Computed values

## amorphous InGaZnO_x (In/Ga/Zn molar ratio 3/1/2), In atom (bonded to 5 O; 3.30 Å from the defect) at an O vacancy holding two H (charge 0; as two H on metals; the missing O was bonded to 4 In; nearest metals In at 1.9 Å, In at 2.2 Å, In at 2.4 Å, In at 2.4 Å and Ga at 3.4 Å)
r2SCAN meta-GGA results
remark: such values missed their lab check, which had only other elements; a learned potential made the glass
quadrupole coupling C_Q of ¹¹⁵In: -120 MHz
field-gradient asymmetry η: 0.85

## amorphous oxide of In and Zn in the atomic ratio 1:2, In atom (bonded to 4 O; 3.23 Å from the defect) at interstitial H (charge +1; as a hydroxyl; nearest metals Zn at 2.4 Å, Zn at 2.6 Å, Zn at 2.6 Å, In at 2.7 Å and In at 2.8 Å)
LAK on r²SCAN geometries results
remark: such values missed their lab check, which had only other elements; a learned potential made the glass
quadrupole coupling C_Q of ¹¹⁵In: 185 MHz

## amorphous In-Ga-Zn oxide (In:Ga:Zn = 1:1:2), In atom (bonded to 6 O; 3.53 Å from the defect) at interstitial H (charge -1; as a hydroxyl; nearest metals Ga at 2.3 Å, Zn at 2.4 Å, Zn at 2.5 Å, Ga at 2.6 Å and In at 2.8 Å)
HSE06 on r²SCAN geometries results
remark: such values missed their lab check, which had only other elements; a learned potential made the glass; metals trap two of the electrons, and in HSE06 such forms are almost never as stable as charge +1; includes a lasting rearrangement of the glass
quadrupole coupling C_Q of ¹¹⁵In: 216 MHz

## amorphous In-Ga-Zn oxide (In:Ga:Zn = 4:1:1), In atom (bonded to 5 O at 2.05 to 2.31 Å), defect-free, quenched sample 2
LAK on r²SCAN geometries results
remark: such values missed their lab check, which had only other elements; a learned potential made the glass
quadrupole coupling C_Q of ¹¹⁵In: -175 MHz

## amorphous InGaZnO_x (In/Ga/Zn molar ratio 2/1/2), In atom (neighbours O at 2.10, 2.19, 2.22, 2.27 and 2.28 Å; H at 1.89 Å; nearest metal In at 3.24 Å; 1.89 Å from the defect) at an O vacancy holding two H (charge 0; as two H on metals; the missing O was bonded to 2 In and 2 Zn; nearest metals In at 2.2 Å, In at 2.2 Å, Zn at 2.6 Å, Zn at 3.1 Å and In at 3.7 Å)
LAK on r²SCAN geometries results
remark: such values missed their lab check, which had only other elements; a learned potential made the glass; the sign means little, as η is near 1
quadrupole coupling C_Q of ¹¹⁵In: -113 MHz
field-gradient asymmetry η: 0.96

## amorphous In-Ga-Zn oxide (In:Ga:Zn = 4:2:3), In atom (bonded to 5 O; 3.03 Å from the defect) at interstitial H (charge -1; as a hydroxyl; nearest metals Zn at 2.3 Å, Ga at 2.3 Å, Zn at 2.6 Å, Zn at 2.7 Å and In at 2.7 Å)
LAK on r²SCAN geometries results
remark: such values missed their lab check, which had only other elements; a learned potential made the glass; metals trap two of the electrons, and in HSE06 such forms are almost never as stable as charge +1
quadrupole coupling C_Q of ¹¹⁵In: 174 MHz

## underdense amorphous InGaZnO4 of density 5.53 g/cm³, In atom (bonded to 6 O; to 5 O without the defect; 2.63 Å from the defect) at interstitial H (charge +1; as a hydroxyl; nearest metals In at 2.6 Å, Zn at 2.7 Å, In at 2.8 Å, Ga at 3.0 Å and In at 3.1 Å)
r2SCAN meta-GGA results
remark: such values missed their lab check, which had only other elements; a learned potential made the glass
quadrupole coupling C_Q of ¹¹⁵In: -280 MHz
field-gradient asymmetry η: 0.78

## amorphous InGaZnO_x (In/Ga/Zn molar ratio 2/2/1), In atom (bonded to 5 O at 2.05 to 2.30 Å), defect-free, melt-quenched sample 5
LAK on r²SCAN geometries results
remark: such values missed their lab check, which had only other elements; a learned potential made the glass
quadrupole coupling C_Q of ¹¹⁵In: -166 MHz

## amorphous oxide of In and Zn in the atomic ratio 1:1, In atom (bonded to 5 O; 3.82 Å from the defect) at an O vacancy (charge +2; the missing O was bonded to 3 In and 2 Zn; nearest metals In at 2.0 Å, In at 2.4 Å, Zn at 2.5 Å, Zn at 2.7 Å and In at 2.7 Å)
r2SCAN meta-GGA results
remark: such values missed their lab check, which had only other elements; a learned potential made the glass
quadrupole coupling C_Q of ¹¹⁵In: -442 MHz
field-gradient asymmetry η: 0.41

## amorphous oxide of In and Ga in the atomic ratio 3:1, In atom (neighbours O at 2.04, 2.13, 2.13, 2.16 and 2.20 Å; nearest metal Ga at 3.20 Å; 3.71 Å from the defect) at interstitial H (charge +1; as a hydroxyl; nearest metals In at 2.6 Å, In at 2.7 Å, In at 2.8 Å, Ga at 2.9 Å and In at 3.5 Å)
HSE06 on r²SCAN geometries results
remark: such values missed their lab check, which had only other elements; a learned potential made the glass
quadrupole coupling C_Q of ¹¹⁵In: 60 MHz
field-gradient asymmetry η: 0.64

## amorphous oxide of In and Ga in the atomic ratio 1:5, In atom (with a share of the trapped electrons; neighbours O at 2.09, 2.12 and 2.19 Å; nearest metal Ga at 2.48 Å; 2.64 Å from the defect) at interstitial H (charge -1; as a hydroxyl; nearest metals Ga at 2.3 Å, Ga at 2.4 Å, In at 2.6 Å, Ga at 2.8 Å and Ga at 3.0 Å)
HSE06 on r²SCAN geometries results
remark: such values missed their lab check, which had only other elements; a learned potential made the glass; metals trap two of the electrons, and in HSE06 such forms are almost never as stable as charge +1
quadrupole coupling C_Q of ¹¹⁵In: -424 MHz
field-gradient asymmetry η: 0.83

## amorphous In-Ga-Zn oxide (In:Ga:Zn = 5:1:3), In atom (bonded to 6 O; 3.61 Å from the defect) at an O vacancy (charge +2; the missing O was bonded to 3 In and 1 Zn; nearest metals Zn at 2.1 Å, In at 2.5 Å, In at 2.8 Å, In at 2.9 Å and Zn at 3.2 Å)
r2SCAN meta-GGA results
remark: such values missed their lab check, which had only other elements; a learned potential made the glass; includes a lasting rearrangement of the glass
quadrupole coupling C_Q of ¹¹⁵In: -309 MHz
field-gradient asymmetry η: 0.55

## amorphous InGaZnO_x (In/Ga/Zn molar ratio 1/3/6), In atom (bonded to 5 O; 3.45 Å from the defect) at an O vacancy holding one H (charge +1; as H on metal; the missing O was bonded to 1 In, 1 Ga and 1 Zn; nearest metals Ga at 2.0 Å, Zn at 2.3 Å, In at 2.7 Å, Zn at 3.3 Å and Zn at 3.5 Å)
r2SCAN meta-GGA results
remark: such values missed their lab check, which had only other elements; a learned potential made the glass; includes a lasting rearrangement of the glass
quadrupole coupling C_Q of ¹¹⁵In: 230 MHz
field-gradient asymmetry η: 0.37

## amorphous InGaZnO_x (In/Ga/Zn molar ratio 10/1/1), In atom (bonded to 4 O and 1 H; to 5 O without the defect; 2.15 Å from the defect) at an O vacancy holding one H (charge +1; as H on metal; the missing O was bonded to 2 In, 1 Ga and 1 Zn; nearest metals In at 2.1 Å, Zn at 2.2 Å, In at 2.2 Å, Ga at 2.4 Å and In at 3.6 Å)
r2SCAN meta-GGA results
remark: such values missed their lab check, which had only other elements; a learned potential made the glass
quadrupole coupling C_Q of ¹¹⁵In: 283 MHz
field-gradient asymmetry η: 0.21

## amorphous InGaZnO_x (In/Ga/Zn molar ratio 3/2/1), In atom (bonded to 5 O; 2.63 Å from the defect) at an O vacancy (charge +2; the missing O was bonded to 4 In; nearest metals In at 2.4 Å, In at 2.6 Å, In at 2.6 Å, In at 2.7 Å and Ga at 3.8 Å)
HSE06 on r²SCAN geometries results
remark: such values missed their lab check, which had only other elements; a learned potential made the glass
quadrupole coupling C_Q of ¹¹⁵In: -358 MHz

## amorphous In-Ga-Zn oxide (In:Ga:Zn = 2:1:1), In atom (bonded to 5 O at 2.07 to 2.18 Å), defect-free, quenched sample 2
HSE06 on r²SCAN geometries results
remark: such values missed their lab check, which had only other elements; a learned potential made the glass
quadrupole coupling C_Q of ¹¹⁵In: 144 MHz